Computed values

| Formula | System | Theory | Remark | Result |
|---|---|---|---|---|
| CHNH2* → CHNH* + H* on the Al-terminated NiAl(100) surface | - | optB88-vdW//rev-vdW-DF2 | the same calculation in rev-vdW-DF2 missed its lab check | forward activation barrier from the adsorbed reactant 0.86 eV |
| HF* → F* + H* step on Si-terminated Mo3Si(110) carrying a preadsorbed fluorine density of 17.7 per nm² | cell cross-section 1.35 nm^2 | rev-vdW-DF2 | this method missed its lab check on clean surfaces' barriers; the surface itself rearranges; the barrier may be too high, as the path starts above the reactants' lowest state; the layer rearranges into a higher form than its reference, and a lower one may exist | forward activation barrier from the adsorbed reactant 1.98 eV |
| reaction CH3OH* → CH3* + OH* on Rh(111) precovered with 1.9 (MeCp) per nm² | cell cross-section 1.57 nm^2 | rev-vdW-DF2 | this method missed its lab check on clean surfaces' barriers | forward activation barrier from the adsorbed reactant 1.95 eV; reverse Ea relative to isolated adsorbed products 2.17 eV; transition-state level on the energy profile, with the gas-phase reactant as zero 1.44 eV |
| SiCl3–H bond-breaking step SiHCl3* → SiCl3* + H* on Si-terminated t-MoSi2(112) with 8.1 CO nm⁻² preadsorbed | cell cross-section 1.24 nm^2 | optB88-vdW//rev-vdW-DF2 | the same calculation in rev-vdW-DF2 missed its lab check on clean surfaces' barriers; the surface itself rearranges; the layer rearranges into a lower form than its reference; an adsorbed state may be short-lived; the layer has a lower arrangement that the search missed; counts from the reactant's rearranged layer; the top may be too high, as its layer is in a higher form than the reactant's; may include a further rebuilding of the surface; only an estimate, as no saddle converged | forward activation barrier from the adsorbed reactant 0.72 eV |